When the Sr-Ca-Pd-Al compound SrCaPd$_2$Al$_4$ in #38 is calculated with r2SCAN, the reflectance (450 nm) is 47 %, the reflectance (550 nm) is 44 %, the reflectance (633 nm) is 56 % and the reflectance (650 nm) is 58 %.

We ran r2SCAN+rVV10 on La3ScO in Pm-3m and found that its reflectance (450 nm) is 65 %, its reflectance (550 nm) is 70 %, its reflectance (633 nm) is 71 % and its reflectance (650 nm) is 70 %.